First-principles data

We ran AM05 on a neutral Ga-on-Al antisite (next to 3 P and 1 Sb) in Ga4Al2P3Sb3 (space group P3m1) (36-atom cell) and found that its calculated energy gap between occupied and unoccupied states is 0.000 eV.

When a neutral Sb vacancy defect (site 5 of 7) in indium gallium aluminum antimonide (InGa3Al3Sb7) (space group P1, triclinic) (28 atoms/cell) is calculated with r2SCAN, the calculated energy gap between occupied and unoccupied states is 0.000 eV.